| Crystal | Space group | System | Functional | Poisson's ratio from the Hill-averaged bulk and shear moduli | Longitudinal wave velocity of the polycrystalline aggregate [km s⁻¹] | Transverse elastic wave velocity in the polycrystal [km s⁻¹] | Debye temperature from elastic constants [K] | observed |
|---|---|---|---|---|---|---|---|---|
| ReSSe | F-43m | - | PET-MAD-S 1.6 (machine-learned potential) | 0.267 | 4.369 | 2.462 | 306.0 | - |
| Fe2Co4ZnSi | P4/mmm | 1/1 superlattice | r2SCAN meta-GGA | 0.277 | 6.569 | 3.648 | 543.5 | - |
| B1 strontium oxide | - | - | DFT (PBEsol) | 0.238 | 5.835 | 3.420 | 439.7 | Poisson's ratio = 0.21 (cubic, polycrystal, 293 K), longitudinal speed of sound = 5.761 km/s (240 K, Hill average of single-crystal elastic constants), transverse speed of sound = 3.43 km/s (rock salt, polycrystal), Debye temperature = 437.8 K (rock salt, 298 K, from elastic constants, Hill average of single-crystal elastic constants, ultrasonic pulse) |
| MoFePt2 | P4/mmm | - | DFT-LDA | 0.276 | 5.400 | 3.005 | 415.1 | - |